Task: estimate the r2SCAN meta-GGA result for BaIrPH (P4/nmm).
Answer: magnetization M 0.00 μB/atom

Task: estimate the r2SCAN meta-GGA result for ScZrTaB6 (R3m).
Answer: magnetization M 0.00 μB/atom

Q: What does r2SCAN meta-GGA give for HfSCl (Pmmn)?
A: The magnetization M is 0.00 μB/atom.

Task: estimate the r2SCAN meta-GGA result for Fe11Co3Ir2 (P4/mmm).
Answer: magnetization M 2.39 μB/atom

Task: estimate the r²SCAN+rVV10 result for Hg3Cd7S8Cl4 (Cm).
Answer: magnetization M 0.00 μB/atom

Q: What does r2SCAN meta-GGA give for MgZn2Se3 (I-4m2)?
A: The magnetization M is 0.00 μB/atom.

Q: What does r2SCAN meta-GGA give for KHgTaTe4 (I222)?
A: The magnetization M is 0.00 μB/atom.

Q: What does r2SCAN meta-GGA give for HgIn2S4 (P-42c)?
A: The magnetization M is 0.00 μB/atom.

Task: estimate the r2SCAN meta-GGA result for Na2SO3 (P-3).
Answer: magnetization M 0.00 μB/atom

Q: What does r2SCAN meta-GGA give for As (Pmmn)?
A: The magnetization M is 0.00 μB/atom.

Task: estimate the r²SCANh result for LiMgAlF6 (P312).
Answer: magnetization M 0.00 μB/atom

Q: What does r²SCAN+rVV10 give for KSr2LaTe4 (P21/m)?
A: The magnetization M is 0.00 μB/atom.

Q: What does rev-vdW-DF2 give for beta-TiCl3?
A: The magnetization M is 0.00 μB/atom.

Q: What does r²SCAN+rVV10 give for TlHgCl3 (Pm-3m)?
A: The magnetization M is 0.00 μB/atom.

Q: What does r2SCAN meta-GGA give for ScMgIn (F-43m)?
A: The magnetization M is 0.00 μB/atom.

Task: estimate the r²SCAN+U result for Mn2Cl5 (P21).
Answer: magnetization M 0.00 μB/atom